{"formula": "Al4NbNi2Ru3", "sg": "Amm2, no. 38", "case": "(010) surface plane, 4.2 Å thick film", "xc": "DFT-PBEsol", "E_surf [J/m²]": 2.33}
{"formula": "AuInSn2", "sg": "R3m, no. 160", "case": "(11-20) surface plane, 6.5 Å thick film", "xc": "PET-OMAD-S (machine-learned potential)", "E_surf [J/m²]": 0.47}